* Ru(0001), with a quarter layer of O in hcp hollows (2×2), Cl atom (bonded to H, and to Ru of the surface; donating an H bond to O) of intact adsorbed HCl, coverage 0.99 per nm²: PBEsol ΔSCF on r2SCAN+rVV10 geometries (remark: at best metastable, as a reacted form is lower) core-level Cl 2p3/2 binding energy (from the Fermi level, calibrated to one measured line) 200.26 eV
* RP-structured Ba3Ti2O7, (001) epilayer, biaxial strain -2%, SG I4/mmm, ideal R-P axes, a ≤ b: LDA (remark: the same calculation in PBEsol on the r2SCAN+rVV10 structure missed its lab check) optical permittivity along a 5.89, optical permittivity along b 5.89, optical permittivity along c 5.45
* pair of neutral Li and V atoms in vacuum, lowest electronic state found, unrestricted calculation: scalar-relativistic Hartree-Fock (remark: unlike r2SCAN's) net number of unpaired spins (0.125 Å apart) 4, net number of unpaired spins (0.2 Å apart) 0.00, net number of unpaired spins (0.25 Å apart) 0.00, net number of unpaired spins (0.3 Å apart) 0.00, net number of unpaired spins (1 Å apart) 4, net number of unpaired spins (1.1 Å apart) 4
* InGaZnO4 (indium gallium zinc oxide) in P2/m, interstitial nitrogen atom (N_i), Ga and Zn ordered in rows, charge +3, C1 symmetry, local vibrational mode: the 3rd highest of 3 found about its light atoms: PBEsol at r2SCAN's lattice (remark: its lab check passed, but had no case like this; further local modes may be missing) harmonic wavenumber 859 cm-1